| compound | symmetry | system | method | remark | d_min(Si–Si) [Å] | minimum Si–Ti nearest-neighbor distance [Å] | d_min(Ti–Ti) [Å] |
|---|---|---|---|---|---|---|---|
| orthorhombic titanium monosilicide (TiSi) | #62 | randomly located silicon vacancy defects (V_Si), starting from ferromagnetic order, with defects on 6% of silicon positions, or 3.1 out of 100 sites in the crystal | GGA-PBEsol | relaxed without spin | 2.36 | 2.50 | 3.07 |